Simulation summary

| Crystal | Symmetry | Theory | Fermi-level density of states [per eV per atom] |
|---|---|---|---|
| AuInAl | P4/nmm | r²SCAN | 0.28 |
| Sc₅Sb₂ | Cmcm | r²SCAN | 0.89 |
| Zr₂Mo₄Zn₃C₃ | C2/c | r²SCAN | 0.47 |
| Pd8GaSi2 | C2/m | r²SCAN | 0.37 |
| CrPt₉Sn₂ | P4/mmm | r²SCAN | 0.94 |
| K₃HgPb₄ | Pmmn | r²SCAN | 0.31 |
| Mg₆PdIn₃ | P2₁/m | r²SCAN | 0.36 |
| WRh₆Sn | P4/mmm | r²SCAN | 0.56 |
| BaMg3Au | P21/m | r²SCAN | 0.46 |
| Nd₃Co₁₃B₂ | P6/mmm | r²SCAN | 0.89 |
| LaRhGa₂ | Cmmm | r²SCAN | 0.68 |
| Pd₅RhTe₁₂ | C2/m | r2SCAN+rVV10 | 0.39 |
| Pt₃Ag₇ | C2/m | r²SCAN | 0.32 |
| Cs₂CoCrSe₄ | Fddd | r2SCAN+rVV10 | 0.26 |
| Sc₃WB₇ | Cmcm | r²SCAN | 0.11 |
| EuMn₂O₅ | Pbam | r2SCAN+U | 0.24 |
| VMo₃Se₈ | P-6m2 | r2SCAN+rVV10 | 0.046 |
| Ca₂MgPd₄As₃ | P-4m2 | r²SCAN | 0.47 |
| Pt₂AgSi₄ | R-3m | r²SCAN | 0.28 |
| Ni₅ZnSb | P4/mmm | r²SCAN | 0.62 |
| Sr₂Au₄In₃Al | P-4m2 | r²SCAN | 0.42 |
| Ca₂Co₂SiC | Immm | r²SCAN | 0.25 |
| Mg₃Pd₆Cu | P2₁/m | r²SCAN | 0.24 |
| La₄Pt₉Al₂₄ | P-1 | r²SCAN | 0.20 |